Task: estimate the PET-OMAD-S (machine-learned potential) result for monoclinic tungsten germanide W$_2$Ge$_3$ (C2/m).
Answer: minimum optical phonon frequency ω$_{min}$ at the Γ point (imaginary modes negative) 67.17 cm^-1

Task: estimate the SevenNet-l3i5 (machine-learned potential) result for Al2B3P4As (R3m).
Answer: minimum optical phonon frequency ω$_{min}$ at the Γ point (imaginary modes negative) 71.21 cm^-1

Task: estimate the GGA-PBEsol result for tetragonal intermetallic Os$_4$Rh$_5$ (I4/mmm).
Answer: minimum optical phonon frequency ω$_{min}$ at the Γ point (imaginary modes negative) 121.8 cm^-1

Task: estimate the PET-OMat-S (machine-learned potential) result for ScCoF6 (R-3).
Answer: minimum optical phonon frequency ω$_{min}$ at the Γ point (imaginary modes negative) 96.85 cm^-1

Q: What does MACE-MPA-0 (machine-learned potential) give for In2Ge2Te7 (C2/m)?
A: The minimum optical phonon frequency ω$_{min}$ at the Γ point (imaginary modes negative) is -46.75 cm^-1.

Task: estimate the HSE result for HfTaV2Ge2 (P4mm).
Answer: minimum optical phonon frequency ω$_{min}$ at the Γ point (imaginary modes negative) 90.22 cm^-1

Task: estimate the PET-OMat-S (machine-learned potential) result for ZnPt4Ni2Pd2 (Imm2).
Answer: minimum optical phonon frequency ω$_{min}$ at the Γ point (imaginary modes negative) 86.29 cm^-1

Q: What does GGA-PBEsol give for CuCd2InSe4 (I-42m)?
A: The minimum optical phonon frequency ω$_{min}$ at the Γ point (imaginary modes negative) is 46.71 cm^-1.

Q: What does PET-OMat-S (machine-learned potential) give for cubic tungsten hafnium oxide WHfO$_4$ (P2$_1$3)?
A: The minimum optical phonon frequency ω$_{min}$ at the Γ point (imaginary modes negative) is 63.89 cm^-1.

Task: estimate the EAM (force field) result for monoclinic intermetallic PdPtTi$_2$ (Pm) (remark: doubtful).
Answer: minimum optical phonon frequency ω$_{min}$ at the Γ point (imaginary modes negative) 64.91 cm^-1

Task: estimate the r2SCAN+D3(BJ) result for monoclinic C$_{28}$H$_{22}$O$_2$S$_4$ (P2$_1$/c).
Answer: minimum optical phonon frequency ω$_{min}$ at the Γ point (imaginary modes negative) 18.85 cm^-1

Q: What does GGA-PBEsol give for tetragonal intermetallic Nb$_8$Ru$_3$Zn (P4/mmm)?
A: The minimum optical phonon frequency ω$_{min}$ at the Γ point (imaginary modes negative) is 45.68 cm^-1.

Q: What does SevenNet-0+D3(BJ) (machine-learned potential) give for orthorhombic lutetium gallium oxide LuGaO$_3$ (Imma)?
A: The minimum optical phonon frequency ω$_{min}$ at the Γ point (imaginary modes negative) is -110.7 cm^-1.

Task: estimate the GGA-PBEsol result for monoclinic Bi$_3$Au$_3$Te$_5$Se (Cm).
Answer: minimum optical phonon frequency ω$_{min}$ at the Γ point (imaginary modes negative) 16.89 cm^-1

Task: estimate the rVV10 result for triclinic C$_3$H$_3$P$_7$S$_3$ (P$\bar{1}$).
Answer: minimum optical phonon frequency ω$_{min}$ at the Γ point (imaginary modes negative) 42.74 cm^-1

Q: What does PET-OMAD-S (machine-learned potential) give for Pb2HgSnS4 (R-3m)?
A: The minimum optical phonon frequency ω$_{min}$ at the Γ point (imaginary modes negative) is 38.39 cm^-1.